Simulation summary

[transition-state theory on r²SCAN+rVV10] amorphous HfO2 film surface with an areal OH density of 6.7/nm², HfI4 adsorbed on a full inhibitor layer of (dimethylamino)trimethylsilane (bound by SiMe3(NMe2) + H* → SiC3H9* + C2H7N; 2.5 per nm²), 1.19 nm² cell, gas at 10 Pa (remark: not checked against measurements; one patch of a glass that a learned potential made; with estimated vibrations): log10 of the fractional coverage of physisorbed or chemisorbed intact molecules in equilibrium with the gas at 250 °C, not counting reactions = -5.2